{"compound": "TaCrAlC", "space_group": "P-6m2", "method": "DFT-PBEsol", "DOS near EF (about ±0.4 eV) [states/eV per atom]": 0.625, "spin polarization around the Fermi energy [%]": 5.89, "highest spin moment of any atom [μ_B]": 0.196}